Simulation summary

Cl segregated to the (21-31) twin boundary of hcp Ru, 1 solute atom per 0.93 nm²; r2SCAN (remark: this method missed its lab check); impurity segregation energy from substitutional solution in bulk ruthenium, energetically most favourable site (negative if bound) -2.43 eV